Computed values

## W(110) (clean surface), reaction [S]* + Ta(NtBu)(NMe2)3 → NMe2* + [S]Ta(NtBu)(NMe2)2* (Ta(NtBu)(NMe2)3 = (tert-butylimido)tris(dimethylamido)tantalum) at a full inhibitor layer of butanethiol (bound by BuSH → C4H9* + S* + ½ H2; 2.7 per nm²), 1.48 nm² periodic slab model
optB88-vdW//r²SCAN+rVV10 results
remark: not checked against measurements; from a constrained structure, not a true saddle
saddle-point energy relative to the isolated reactants: 0.80 eV
ΔE‡ (from the adsorbed state): 1.96 eV

## cleavage of the Ge–Ge bond in GeH(OH)<sub>2</sub>-GeH<sub>3</sub> (Ge cluster model) by F⁻ in aqueous solution, with 3 extra explicit water molecules and 1 M etchant, via an associative route
ωB97M-V/C-PCM//B3LYP-D4 results
remark: this method missed its lab check; the change with temperature is unreliable; ωB97M-V's barriers for Ge and SiGe are far above those from measured etch rates
log10 of the per-bond transition state theory rate in s⁻¹ at 80 °C in 1 M etchant: -2.7

## elementary step *Si<sub>3</sub>H<sub>8</sub> → *SiH<sub>3</sub>SiH<sub>2</sub>SiH<sub>2</sub> + *H on the Ni/Si-terminated (010) facet of NiSi in the cell setting with b < a < c
rev-vdW-DF2 results
remark: not checked against measurements; an adsorbate has partly split
Δ<sub>r</sub>E for separately adsorbed species: -0.55 eV

## SrTiO3 in Cc
r²SCAN+rVV10 results
remark: this method missed its lab check; its symmetry isn't settled
computed band gap: 2.4 eV
measured: SrTiO3 (Pm-3m): band gap 3.2 eV (bulk)

## Ga-doped m-Hf<sub>0.5</sub>Zr<sub>0.5</sub>O<sub>2</sub> (P21/c), 6.25 cat% Ga, with 1.56% compensating O vacancies, Hf<sub>15</sub>Zr<sub>15</sub>Ga<sub>2</sub>O<sub>63</sub> SQS supercell, one configuration, matched to the polar phase's (001) plane at -1% biaxial strain, own lowest-energy orientation
r²SCAN+rVV10 results
average Bader charge of Ga: 2.00 e
average Bader charge of Hf: 2.71 e
average Bader charge of Zr: 2.68 e
average Bader charge of O: -1.35 e

## low quartz (silicon(IV) oxide), interstitial H adjacent to an O self-interstitial (H<sub>i</sub>–O<sub>i</sub>), charge +1, C1 symmetry, atom: the defect's H, with 1 O as neighbours
DFT (r2SCAN) results
H···O distance to the nearest acceptor that the O–H bond points toward: 1.63 Å
donor–acceptor distance d(O···O) for the closest acceptor faced by O–H: 2.57 Å
O-H···O angle to the nearest acceptor that the O-H bond points toward: 155 degrees

## lanthanum-doped wurtzite AlN (16.7% of cation sites), (0001) film, equibiaxial strain -3%, one SQS realization, cell contents Al<sub>40</sub>La<sub>8</sub>N<sub>48</sub>
r²SCAN+rVV10 results
remark: not checked against measurements
static dielectric constant in the c-plane, strain-clamped: 10.90
ε<sub>33</sub>^S (static): 13.02

## a-In–Ga–Zn–O with cation ratio In:Ga:Zn = 1:3:2, Ga atom (neighbours O at 1.88, 1.89 and 1.90 Å; H at 1.54 Å; nearest metal Ga at 3.01 Å; 1.54 Å from the defect) at an O vacancy holding two H (charge 0; as two H on metals; the missing O was bonded to 1 In, 1 Ga and 2 Zn; nearest metals Zn at 1.7 Å, Ga at 1.9 Å, Zn at 2.3 Å, In at 2.4 Å and Zn at 3.5 Å)
r²SCAN ΔSCF results
remark: not checked against measurements; a learned potential made the glass
gallium 2p core-level binding energy minus its mean value in the film without defects: 0.54 eV

## thermal ALD of RhAl on Al/Rh-terminated RhAl(110) using Rh(CH₂CHCH₂)₃, AlCl₃ and H₂ in sequence, doses: 10 Pa for 2 s then 100 Pa for 10 s then 100 Pa for 10 s, with 5 s purges
a mean-field microkinetic model on optB88-vdW//rev-vdW-DF2 (worse than guessing on published processes) results
remark: this model missed its lab check; the model has no sink for the precursor's carbon, so any that stays limits growth; no growth of RhAl, with solid C favoured; that may be false, as this functional puts deposition too far uphill; not yet steady
net number of Al atoms deposited per unit area per cycle at 100 °C: 0.00 atoms/nm²
net number of Rh atoms deposited per unit area per cycle at 100 °C: 0.051 atoms/nm²

## gas-phase dissociative electron attachment e⁻ + Te(NMe2)(OH) → Te(OH) + NMe2⁻
r²SCAN-D4//ωB97X-D3(BJ) results
remark: not checked against measurements
thermodynamic threshold (T = 0 K): 1.37 eV

## orthorhombic OsNbTe<sub>4</sub> in Pmn2<sub>1</sub>, r2SCAN-relaxed structure, a < b < c
LAK + Boltzmann transport with a constant relaxation time results
remark: the same calculation in r2SCAN missed its lab check on Hall coefficients for a constant mean free path; without dispersion, so weakly bound layers or chains may lie too far apart; so anisotropic that a polycrystal's value can lie far from the mean
ordinary Hall coefficient R<sub>0</sub> at 295 K in a weak field parallel to a (negative for electron-like carriers): 33.7 ×10⁻¹⁰ m³/C
ordinary low-field Hall coefficient R<sub>H</sub> for B ∥ b at 295 K (negative for electrons): 20.7 ×10⁻¹⁰ m³/C
ordinary Hall resistivity per unit field ρ<sub>H</sub>/B at 295 K for weak B along c (negative for electron-like conduction): 17.6 ×10⁻¹⁰ m³/C
directionally averaged low-field Hall coefficient R<sub>0</sub> at T = 295 K: 24.0 ×10⁻¹⁰ m³/C

## amorphous HfO2 with 6.7 OH per nm², reaction O-H* + MoOF4 → O-MoF4(OH)*, 1.19 nm² cell, gas at 10 Pa
transition-state theory on HSE06-D3(BJ)//r²SCAN+rVV10 results
remark: r2SCAN+rVV10 missed its lab check on sticking probabilities; a higher saddle may lie on the way; includes a rearrangement of the surface; one patch of a glass that a learned potential made; other bonds change too; the adsorbed molecule has a nearly broken bond; the product can fall back, so it assumes a further step that takes 1 s; the saddle may be that of another motion; with estimated vibrations
log10 of the net turnover frequency in s⁻¹ at 150 °C, neglecting competing reactions: -15.0
log10 of the net turnover frequency in s⁻¹ at 250 °C, neglecting competing reactions: -12.3
log10 of the net turnover frequency in s⁻¹ at 350 °C, neglecting competing reactions: -10.4
log10 of the net turnover frequency in s⁻¹ at 450 °C, neglecting competing reactions: -9.1

## Al adatom defect in free-standing monolayer MoSe<sub>2</sub> (2H phase)
r²SCAN+rVV10 results
equilibrium charge state at midgap: 1 e

## Mo(110) (clean surface), reaction MoCp2H2 → MoH(C5H5)2* + H* (MoCp2H2 = bis(cyclopentadienyl)dihydridomolybdenum), 10 Pa gas pressure, 1.12 nm² cell
transition-state theory on r²SCAN+rVV10 results
remark: this method missed its lab check on sticking probabilities; a lower path may exist; the adsorbed molecule has a nearly broken bond; the product isn't quite the equation's; the saddle may be that of another motion
log10 of the net turnover frequency in s⁻¹ at 150 °C, neglecting competing reactions: 4.2
log10 of the net turnover frequency in s⁻¹ at 250 °C, neglecting competing reactions: 4.2
log10 of the net turnover frequency in s⁻¹ at 350 °C, neglecting competing reactions: 4.1
log10 of the net turnover frequency in s⁻¹ at 450 °C, neglecting competing reactions: 4.1

## free pair of neutral indium and xenon atoms, lowest of the calculated electronic states
scalar-relativistic r²SCAN results
HOMO energy at 1.4 Å: -2.66 eV
HOMO energy at 1.5 Å: -2.69 eV
HOMO energy at 1.6 Å: -2.71 eV
HOMO energy at 1.8 Å: -2.70 eV
HOMO energy at 2 Å: -2.69 eV
HOMO energy at 2.2 Å: -2.69 eV

## an extra Al atom in amorphous MgSiO3, Fermi level at mid-gap
DFT (r2SCAN) results
remark: not checked against measurements; a learned potential made the glass
energetically favoured charge state: 3 e